- amorphous InGaZnO₄, O atom (bonded to 2 In and 1 Ga; 3.35 Å from the defect) at an O vacancy holding one H (charge -1; as H on metal; the missing O was bonded to 2 In, 1 Ga and 1 Zn; nearest metals In at 2.1 Å, Ga at 2.1 Å, Zn at 2.2 Å, In at 2.3 Å and Zn at 3.3 Å): LAK on r2SCAN geometries (remark: such values missed their lab check; a learned potential made the glass; it may ionize in a larger cell; metals trap two of the electrons, and in HSE06 such forms are almost never as stable as charge +1) ¹⁷O quadrupole coupling constant (C_Q) 3.52 MHz